First-principles data

Within r2SCAN, amorphous WSi2 with one W atom replaced by Hf (mean over sites) (remark: not checked against measurements; a learned potential made the glass; only 2 sites gave a value; sites were chosen for an easy hop of the host's atom) is found to have a binding energy to a neighboring W vacancy (positive = attractive) of -0.13 eV. substitutional vanadium on an tungsten site in a-Ru46W28N26 (mean over sites) was studied in r2SCAN (remark: not checked against measurements; a learned potential made the glass; only 2 sites gave a value; sites were chosen for an easy hop of the host's atom), where its binding energy to a neighboring W vacancy (positive = attractive) equals -0.03 eV, its activation barrier for a jump into an adjacent vacant W site equals 0.72 eV and its vacancy-hop activation energy relative to W self-diffusion (migration barrier difference minus binding energy) equals -0.54 eV.